We ran r2SCAN+rVV10 on Mn₃PS₈ (R-3m) and found that its rms vibrational amplitude of manganese along a single axis at T = 0 K is 0.042 Å, its rms vibrational amplitude of phosphorus along a single axis at T = 0 K is 0.048 Å and its rms vibrational amplitude of sulfur along a single axis at T = 0 K is 0.049 Å.
When c-Na₃SbS₄ is calculated with r2SCAN, the αe is 4.02, the electron polaron stabilization energy is 91 meV, the polaron effective mass m*p (electron) is 2.3 m₀, the Fröhlich α (holes) is 4.74, the Eb (hole polaron) is 109 meV and the polaron-renormalised hole mass is 5.3 m₀.
When conduction-band electrons in Ga₅P₃Se₃ (Pmm2) is calculated with r2SCAN+SOC, the peak thermoelectric power factor per relaxation time at 300 K is 13 ×10¹⁰ W/(m K² s), the peak thermoelectric power factor per relaxation time at 600 K is 42 ×10¹⁰ W/(m K² s) and the peak thermoelectric power factor per relaxation time at 900 K is 77 ×10¹⁰ W/(m K² s).
When cubic perovskite CsMnF₃ (temp. 300 K) is calculated with r2SCAN+U, the cutoff frequency for 50% of the phonon heat transport is 62 cm⁻¹ and the cutoff frequency for 90% of the phonon heat transport is 206 cm⁻¹.